DFT results

In experiments on Ag (Fm-3m), the mean surface energy is 1.1 J/m².
Q: What does GGA-PBE give for the (0001) face of 4H-Ag (P6_3/mmc) (16.9 Å film)?
A: The surface formation energy is 0.72 J m-2.

Q: What does r²SCAN give for the (11-20) face of CaSiGe (R3m) (5.8 Å film)?
A: The surface formation energy is 0.97 J m-2.

Task: estimate the GGA-PBE result for the (11-20) face of InAlNSb (P3m1) (3.9 Å film) (remark: doubtful: it includes the strain energy of another functional's geometry).
Answer: surface formation energy 0.21 J m-2

Task: estimate the GGA-PBE result for the (11-20) surface of Si2CGe (R3m) (6.7 Å film) (remark: doubtful: it includes the strain energy of another functional's geometry).
Answer: surface formation energy 0.47 J m-2

Q: What does GGA-PBEsol give for the (11-20) surface of PtIr (R-3m) (9.6 Å film)?
A: The surface formation energy is 2.72 J m-2.

Q: What does LDA give for the (10-10) face of NiAs-type NiBi (P6_3/mmc) (14.2 Å film) (remark: doubtful: it includes the strain energy of another functional's geometry)?
A: The surface formation energy is 0.95 J m-2.

Task: estimate the GGA-PBEsol result for the (11-20) face of In3GaAlSb5 (R3m) (6.8 Å film).
Answer: surface formation energy 0.49 J m-2

Q: What does RPBE give for the (100) face of VNbO4 (I-4m2) (5.8 Å film) (remark: doubtful: it includes the strain energy of another functional's geometry)?
A: The surface formation energy is 0.60 J m-2.

Q: What does PET-OMat-S (machine-learned potential) give for the (110) surface of Fe2PtPd (P4/mmm) (5.8 Å film)?
A: The surface formation energy is 2.01 J m-2.

Q: What does LDA give for the (100) surface of Si3CGe2 (I-4m2) (5.4 Å film) (remark: doubtful: it includes the strain energy of another functional's geometry)?
A: The surface formation energy is 1.32 J m-2.

Task: estimate the LDA result for the (001) face of tetragonal CuZr2 (22.1 Å film) (remark: doubtful: it includes the strain energy of another functional's geometry).
Answer: surface formation energy 2.39 J m-2

Q: What does PBEsol+D3(BJ) give for the (11-20) face of ordered InP0.5As0.5 (R3m) (8.6 Å film) (remark: doubtful: it includes the strain energy of another functional's geometry)?
A: The surface formation energy is 0.81 J m-2.

Task: estimate the GGA-PBEsol result for the (001) face of TiGe2O6 (C2/c) (7.9 Å film).
Answer: surface formation energy 1.57 J m-2

Task: estimate the GGA-PBE result for the (11-20) surface of PtSeTe (P3m1) (7.8 Å film).
Answer: surface formation energy 0.77 J m-2

Q: What does SevenNet-0 (machine-learned potential) give for the (110) surface of CoNiGeSi (Pmm2) (4.5 Å film)?
A: The surface formation energy is 0.87 J m-2.

Task: estimate the r²SCAN result for the (100) face of TaWN2 (Imm2) (5.8 Å film).
Answer: surface formation energy 2.57 J m-2

Q: What does GGA-PBEsol give for the (10-10) surface of Pd6GeSi2 (P-62m) (17.0 Å film)?
A: The surface formation energy is 1.70 J m-2.

Task: estimate the GGA-PBEsol result for the (010) face of ordered NbW0.5Mo1.5 (Cmm2) (6.8 Å film).
Answer: surface formation energy 3.04 J m-2

Q: What does SCAN give for the (001) surface of tetragonal WSi2 (I4/mmm) (15.7 Å film) (remark: doubtful: it includes the strain energy of another functional's geometry)?
A: The surface formation energy is 2.69 J m-2.

Task: estimate the LDA result for the (111) surface of PbF2 (Fm-3m) (6.9 Å film) (remark: doubtful: it includes the strain energy of another functional's geometry).
Answer: surface formation energy 0.29 J m-2

Task: estimate the PET-MAD-S 1.6 (machine-learned potential) result for the (100) surface of Ti5C2N3 (C2/m) (17.5 Å film).
Answer: surface formation energy 4.35 J m-2

Task: estimate the GGA-PBE result for the (111) face of L12 MnNi3 (6.1 Å film) (remark: doubtful: it includes the strain energy of another functional's geometry).
Answer: surface formation energy 2.34 J m-2

Q: What does GGA-PBEsol give for the (11-20) face of hexagonal WN (P-6m2) (7.1 Å film)?
A: The surface formation energy is 2.16 J m-2.

Task: estimate the MACE-MPA-0 (machine-learned potential) result for the (100) face of HfSiTe (P4/nmm) (5.5 Å film).
Answer: surface formation energy 1.34 J m-2